Calculated properties

wurtzite AlN [P63mc], S on N's site next to Sc on Al's site, charge 0, spin 1/2, about Cs symmetry, nucleus: Al with 3 N at 1.85 to 1.87 Å and 1 S at 2.19 Å, 3.8 Å from the atom with the most spin; PBEsol on HSE06 geometries (remark: the isotropic part lacks core polarization); isotropic hyperfine parameter a for ²⁷Al 65.7 MHz; ²⁷Al anisotropic hyperfine constant b (A∥ = a + 2b) 2.69 MHz